crystal  space group  system  theory  remark  substitution energy [eV]
BaGe2YZn2  P63/mmc, No. 194  Al(Zn) center, 1 in 12  HSE06 hybrid DFT  doubtful: it includes the strain energy of another functional's geometry  -0.06
La5P4S  C2/m  As substituting for P (site 1 of 2), 1 in 12  SG4  doubtful: it includes the strain energy of another functional's geometry  0.10
Pt2RuTa  P4/mmm, No. 123  Mo(Ta) center, 1 in 8  rVV10  doubtful: it includes the strain energy of another functional's geometry  1.80
ordered Ge0.0625Si0.9375  R3, No. 146  P(Si) center (site 5 of 7), 1 in 30  r2SCAN meta-GGA  -  -0.04
C15 Co2Nb  Fd-3m, No. 227  Sn(Co) center, 1 in 16  DFT-LDA  doubtful: it includes the strain energy of another functional's geometry  0.67
Al3As2B3P4  Cm, No. 8  Cd(Al) center (site 1 of 3), 1 in 6  r²SCAN+rVV10  -  1.61
CuBiHfS4  Imma  Ta substituting for Hf, 1 in 4  GAM  -  2.45
Sb4Te3  R-3m, No. 166  Y(Sb) center (6-fold site), 1 in 16  PET-OMat-S (machine-learned potential)  -  -3.03
Ge3Ti5  P-31m, No. 162  Ga(Ge) center, 1 in 18  r2SCAN meta-GGA  -  0.61
Al3Ba2Ga4Mg  C222, No. 21  In(Ga) center (site 3 of 3), 1 in 12  DFT (PBEsol)  -  0.21
L12 InPt3  Pm-3m, No. 221  Au(Pt) center, 1 in 24  r²SCAN+rVV10  doubtful: it includes the strain energy of another functional's geometry  0.32
AgInSe2  R-3m  Ga substituting for In, 1 in 7  AM05  doubtful: it includes the strain energy of another functional's geometry  0.16